DFT results

Calculations on SnMnCaO4 (space group #26) with r2SCAN+U yield a density of 5.48 g/cm³ and an energy above competing phases of 25 meV/atom.
Calculations on Ba3Mg8SbP8O32 (space group #2) with r2SCAN0 yield a calculated least direct gap of 4.90 eV, a density of 3.37 g/cm³ and an energy above competing phases of 45 meV/atom.
Calculations on Na3BrCl2 (space group #164) with r2SCAN yield an energy of formation of -2.00 eV/atom.
With r2SCAN, we obtain for Ti3Si4(114) (space group #63) a surface energy of 1.34 J/m2.
With r2SCAN, we obtain for GaPt8 (space group #139) an energy of formation of -0.20 eV/atom.
Calculations on a vanadium dopant on a magnesium site in Mg3N2 (space group #206) with the study of a defect in HSE06 (with r2SCAN's lattice and size correction) yield a defect's deepest level by HSE06, from the nearer band edge of 1.15 eV.
With a learned potential (on structures that it relaxed and DFT didn't), we obtain for ferropseudobrookite (Ti2FeO5) (ion: Cu, by: interstitial, directions: 1) a migration barrier for interstitial Cu along the easiest path, by a learned potential of 0.973 eV.
Calculations on wurtsalt ZnZrN2 (space group P3m1) with r2SCAN yield a calculated least direct gap of 3.11 eV.
With r2SCAN, we obtain for Sn2Si2O7 (space group #2) a calculated band gap of 3.27 eV.
With r2SCAN, we obtain for BiLuSrBaO6 (space group #4) a net moment of 0.00 μB/atom.
Calculations on Mn16Si15O48C (space group #1) with r2SCAN+U yield a density of 3.76 g/cm³ and an energy above competing phases of 23 meV/atom.
With r2SCAN+D4, we obtain for 3R-NbS2(01-18) a surface energy of 0.60 J/m2.
Calculations on BeZnGe2As4 (space group I-4) with r2SCAN yield a density of 5.10 g/cm³, an energy above competing phases of 9 meV/atom and a cohesive energy of 3.29 eV/atom.
Calculations on the point defect S_i in GaPt6Ti (space group #123) with r2SCAN yield a volume that one added S atom takes up of 22.9 Å³ and a change of the cell's net moment with one S atom added of 0.00 μB.
Calculations on Al35GeAs18P18 (space group #6) with r2SCANh yield a volume of 21.6 Å³/atom.
With r2SCAN+rVV10, we obtain for α-ZnK2Br4(011) a surface energy of 0.17 J/m2.
With a hydrogen-like model (on r2SCAN+rVV10's band mass), we obtain for the point defect F_i in SnCdAg2Se3S (space group #8) (remark: a hydrogen-like estimate) a defect's acceptor level, above the valence-band top of 0.05 eV and a defect's deepest level, from the nearer band edge of 0.05 eV.
With LDA against the same mixture relaxed again, we obtain for HfCuSi2 (space group P4/nmm) (compare: mixture) an energy in LDA above the mixture of its competing phases of -13 meV per atom.
Calculations on Ga2TeS2 (space group #109) with derived from HSE06, and from the study of self-trapping (r2SCAN, with the carrier's self-interaction removed), with any spin-orbit correction yield a calculated band gap, with any spin-orbit shift, less the depth of the self-trapped hole's level of 2.61 eV.
Calculations on auricupride (AuCu3) with RPBE (remark: on (111)) yield a double layer's capacitance in RPBE of 18.2 μF/cm² and a potential of zero charge in RPBE of -0.06 V.
Calculations on InSb3Te6 (space group #160) with r2SCAN+rVV10 yield a net moment of 0.00 μB/atom.
With r2SCAN+rVV10, we obtain for NbScTe5 (space group #11) a barrier to sliding of 3.98 meV/Å² and a barrier to sliding, at the harder gap if there are two of 3.98 meV/Å².
Calculations on Sn4PdCd3Cu8Te8Se8 (space group #44) with r2SCAN+rVV10 yield a density of 6.05 g/cm³, an energy above competing phases of 62 meV/atom, a cohesive energy of 3.32 eV/atom and a states at Fermi level of 0.27 per eV per atom.
With DD-r2SCANH, we obtain for Nd2O4 (space group #12) (remark: 4f levels left out) an excess of the least direct gap over the band gap by DD-r2SCANH of 0.21 eV.
With r2SCAN+rVV10, we obtain for the (221) surface of Ti2TcIr (space group Fm-3m) a surface energy of 3.48 J/m2.
With r2SCAN+rVV10, we obtain for EuGe2-type CaSi2(11-22) (space group #164) a surface energy of 0.89 J/m2.
With r2SCAN+rVV10, we obtain for Zr2Mg (space group #166) an energy of formation of 0.05 eV/atom.
Calculations on the (10-10) surface of Ti3GeN2 (space group P63/mmc) with BEEF-vdW, on RPBE's structures yield an adsorption energy of H by BEEF-vdW of 0.16 eV.
Calculations on CoZr2Sc (space group #62) with r2SCAN yield a bulk modulus of 96 GPa.
With optB88-vdW, we obtain for 1T-PtTe2 an exfoliation energy of 29.8 meV/Å².
With r2SCAN, we obtain for the (100) surface of Co3Ga2Ge (space group Cmmm) (no spin) a work function of 4.84 eV.
Calculations on SnPdY(210) (space group #62) with r2SCAN yield a work function of 3.60 eV.